Computed values

We ran PBEsol on FeAlSn in I4mm, No. 107 and found that its heat of formation is -0.02 eV per atom.
We ran BEEF-vdW on Ni4Al5 in P-1, No. 2 and found that its heat of formation is -0.53 eV per atom.
When La3ZrIr2Rh2 in P4mm is calculated with PBEsol, the heat of formation is -0.59 eV per atom.
When AgCoNi2 in Imm2, No. 44 is calculated with PBEsol, the heat of formation is 0.29 eV per atom.
We ran PBEsol on InB6Sb7 in R3, No. 146 and found that its heat of formation is 0.41 eV per atom.
We ran HSE06 on NiFe in P42/mmc, No. 131 (input space group Pmmm, No. 47) (remark: doubtful: it includes the strain energy of another functional's geometry) and found that its heat of formation is -0.17 eV per atom.
We ran PBEsol on Hf2GaC in R3m, No. 160 and found that its heat of formation is -0.78 eV per atom.
When Fe3Co in Cmmm, No. 65 is calculated with SCAN (remark: doubtful: it includes the strain energy of another functional's geometry), the heat of formation is -0.10 eV per atom.